compound & case & method & remark & electronic DOS in a window of about ±0.2 eV centered on the Fermi energy [states/eV per atom] & spin polarization P close to the Fermi level [%] & largest atomic spin magnetic moment [μB] \\
\hline
V4Pd5 & slab cut parallel to the (001) plane, t ≈ 7 Å, outermost Pd atoms replaced with Pt & r²SCAN & doubtful: the cell isn't fully relaxed & 0.962 & 25.19 & 2.044 \\